Computed values

formula, case, method, remark, result
perovskite SrZrO3 with 1 Sc for Zr and 1 Ta for Zr in 8 formula units, "lowest arrangement found, stress-free, space group P-1, pseudocubic axes a ≤ b ≤ c", PBEsol on r²SCAN+rVV10 geometries, not checked against measurements, ⟨Z*_aa⟩ of Sr 2.47 e; ⟨Z*_bb⟩ of Sr 2.51 e; mean Z*_cc(Sr) 2.52 e; ⟨Z*_aa⟩ of Zr 5.96 e; ⟨Z*_bb⟩ of Zr 5.94 e; mean Z*_cc(Zr) 5.92 e
Sr4Hf3O10 member of the Ruddlesden-Popper homologous series, "0% biaxially strained (001) film, P21/c structure, axes as in the high-symmetry RP parent cell, a ≤ b", PBEsol on r²SCAN+rVV10 geometries, not checked against measurements; the Ruddlesden-Popper cell can't hold tilts that may lower it, ⟨Z*_aa⟩ of Sr 2.44 e; ⟨Z*_bb⟩ of Sr 2.44 e; mean Z*_cc(Sr) 2.59 e; ⟨Z*_aa⟩ of Hf 5.67 e; ⟨Z*_bb⟩ of Hf 5.67 e; mean Z*_cc(Hf) 5.37 e